HSE06-D3(BJ)//r2SCAN+rVV10 run on amorphous SiO2 with a methylated surface, used as a model of SiOCH, having 2.8 Si-CH3 and 1.4 OH per square nanometer, reaction O-H* + HfCp2Cl2 → O-Hf(C5H5)Cl2* + CpH (HfCp2Cl2 = dichlorobis(cyclopentadienyl)hafnium), slab cell with a surface area of 1.45 nm² (remark: not checked against measurements; one patch of a glass that a learned potential made; the slab may have a lower form) finished: energy of the adsorbed products relative to the separated reactants = -1.01 eV, ΔEr for non-interacting reactants going to non-interacting products = -0.58 eV, net reaction energy with reactants and products at infinite separation and the surface annealed = -0.71 eV, by-product desorption energy = 0.43 eV
rev-vdW-DF2 run on the reaction CCHCHCHCO* + O* → CCHCCHCO* + OH* on Co(0001) (remark: not checked against measurements) finished: ΔrE for separately adsorbed species = 0.38 eV
rev-vdW-DF2 run on dissociation of adsorbed W(C2H4)Br into adsorbed W(C2H4) and Br on W(110) (remark: this method puts whole depositions too far uphill) finished: ΔrE for separately adsorbed species = 0.30 eV
rev-vdW-DF2 run on cyclo[CH(SiH3)CHCHCHCH]* → cyclo[CH(SiH2)CHCHCHCH]* + H* on Si-terminated tetragonal MoSi2(112) (remark: not checked against measurements; the surface itself rearranges) finished: ΔrE for separately adsorbed species = -0.79 eV
RPBE//rev-vdW-DF2 run on reaction N2* → 2 N* on Si-terminated ZrSi2(021) (axes c < a < b) (remark: not checked against measurements) finished: ΔrE for separately adsorbed species = -1.50 eV
HSE06-D3(BJ)//r2SCAN+rVV10 run on H-terminated Si(111) with one H per top-layer Si atom, etch step (*Si)GeH3 → *SiH + GeH2(g) (GeH2 leaving), A = 1.15 nm² per surface cell (remark: r2SCAN+rVV10 missed its lab check on desorption) finished: reaction energy to the separated products = 2.34 eV
r2SCAN+rVV10 run on α-Al2O3(0001), hydroxylated, 15.3 bridging OH groups/nm², reaction OH* + CF3COOH → O2CCF3* + H2O (surface group's replacement), lateral cell area of 1.37 nm² (remark: not checked against measurements) finished: energy change on going from the separated reactants to the separated products = -0.31 eV
optB88-vdW//rev-vdW-DF2 run on dissociation of adsorbed CH2C(CH2)CHO into adsorbed CH2C(CH2)CO and H on Ru(0001) (remark: not checked against measurements) finished: ΔrE for separately adsorbed species = -0.09 eV
ωB97M-V//r2SCAN+rVV10 run on a-Si3N4 slab terminated by NH2 (4.3 nm⁻²) and NH (4.3 nm⁻²), reaction [C6H5S]* + Mo(CO)6 → [C6H5S]Mo(CO)5* + CO at a full inhibitor layer of benzenethiol (bound by PhSH + NH2* → C6H5S* + NH3; 3.4 per nm²), slab cell with a surface area of 1.16 nm² (remark: not checked against measurements; its edge-sharing tetrahedra may be unusually reactive; one patch of a glass that a learned potential made; the separated products may be too high; the slab has a lower form) finished: ΔEr for non-interacting reactants going to non-interacting products = 1.47 eV
optB88-vdW//rev-vdW-DF2 run on the reaction C2H2* → CHC* + H* on Al/Sc-terminated Al3Sc(111) (remark: not checked against measurements) finished: ΔrE for separately adsorbed species = 0.35 eV
optB88-vdW//rev-vdW-DF2 run on reaction CH* → C* + H* on Si-terminated C49-TiSi2(021) (axes a < c < b) (remark: not checked against measurements) finished: ΔrE for separately adsorbed species = 0.15 eV
r2SCAN on r2SCAN+rVV10 geometries run on Na2Si2O5 in the amorphous state, reaction Na-O + H2O → Na-OH + H-O of one molecule with one Na-O bond, one representative site: d(Na–O) = 2.2 Å, attacked Na neighbors 6 O, leaving O neighbors 1 Si + 3 Na, ∠Na–O–X = 93°, 103°, 124° from this bond (remark: the same calculation in r2SCAN+rVV10 missed its lab check on reaction energies; a learned potential made the glass; other bonds change too; the search is unsure in glasses with a metal; the attacked bond doesn't fully break) finished: E(product) − E(empty glass) − E(free molecule) = 0.22 eV
ωB97M-V//r2SCAN+rVV10 run on amorphous HfO2 surface bearing 6.7 OH groups per nm², reaction O-H* + BuCCH → O-(BuCCH·H)* (BuCCH = 1-hexyne), slab cell with a surface area of 1.19 nm² (remark: not checked against measurements; one patch of a glass that a learned potential made) finished: annealed-surface reaction energy, separated reactants to adsorbed products = -2.03 eV
r2SCAN+rVV10 run on otherwise hydrogen-covered silicon (110) surface, reaction Br* + H* → HBr(g) (recombinative desorption) at two top atoms that surface each other across a trough (Ge-Br and Ge-H), lateral cell area of 1.25 nm² (remark: not checked against measurements) finished: reaction energy to the separated products = 2.57 eV
rev-vdW-DF2//r2SCAN+rVV10 run on otherwise clean Ge(001)-2×1, strained by −1.5% in its plane, reaction PH2* → PH* + H* (decomposition of an adsorbed fragment; the group's H moves to a surface Ge atom that is two bonds from its site, and its P atom bonds to a surface Ge atom that is two bonds from its site) at the two atoms of one dimer (Ge-PH2 and Ge-H), 2.48 nm² cell (remark: not checked against measurements) finished: reaction energy into the product at the optimal site identified = 0.05 eV
r2SCAN+rVV10 run on clean GaP(110), reaction Al (adatom) + Ga (top layer) → Al (top layer) + Ga (adatom) (an adatom's exchange into the top layer), 1.25 nm² cell (remark: not checked against measurements) finished: reaction energy (negative = exothermic) = -0.65 eV
optB88-vdW//rev-vdW-DF2 run on the reaction OSiO* → SiO* + O* on Ru/Si-terminated CsCl-type RuSi(110) (remark: not checked against measurements; the surface itself rearranges; a pose that displaces a surface atom is lower) finished: ΔrE for separately adsorbed species = 1.05 eV
optB88-vdW//r2SCAN+rVV10 run on amorphous Si2N2O substrate exposing 1.7 NH2, 3.4 OH and 3.4 NH sites per square nanometer, reaction O-H* + HfCl4 → O-HfCl3* + HCl at a full inhibitor layer of (dimethylamino)trimethylsilane (bound by SiMe3(NMe2) + H* → SiC3H9* + C2H7N; 2.5 per nm²), less one molecule per cell,, slab cell with a surface area of 1.18 nm² (remark: not checked against measurements; its edge-sharing tetrahedra may be unusually reactive; one patch of a glass that a learned potential made; the slab has a lower form) finished: energy of the adsorbed products relative to the separated reactants = -0.57 eV, ΔEr for non-interacting reactants going to non-interacting products = -0.42 eV
HSE06-D3(BJ)//r2SCAN+rVV10 run on pristine NiO(100) surface, etch step HBr(g) → Br (on 1 Ni) + H (on 1 O) (HBr splitting its H-Br bond, starting over Ni and O), A = 1.38 nm² per surface cell (remark: not checked against measurements; no Hubbard U) finished: energy of the product relative to the separated reactants = -1.53 eV
optB88-vdW//rev-vdW-DF2 run on the reaction IrCl3* → IrCl2* + Cl* on Ir(111) (remark: this method puts whole depositions too far uphill; a bond is so stretched that an adsorbate may be little more than its pieces) finished: ΔrE for separately adsorbed species = -0.25 eV
RPBE//rev-vdW-DF2 run on the reaction Al(C2H5)Cl2* → AlCl2* + C2H5* on Al/Ni-terminated NiAl(110) (remark: this method puts whole depositions too far uphill) finished: ΔrE for separately adsorbed species = 0.42 eV
RPBE//rev-vdW-DF2 run on the reaction COOH* → CO2* + H* on Mo/N-terminated β-Mo2N(001) (remark: not checked against measurements) finished: ΔrE for separately adsorbed species = -0.70 eV
RPBE//rev-vdW-DF2 run on Ti(NH2)Cl* → Ti(HCl)(NH)* on N/Ti-terminated TiN(100) (remark: this method puts whole depositions too far uphill) finished: ΔrE for separately adsorbed species = 2.90 eV
RPBE//rev-vdW-DF2 run on the reaction SiHCl3* → SiHCl2* + Cl* on Ni(111) (remark: not checked against measurements) finished: ΔrE for separately adsorbed species = -0.78 eV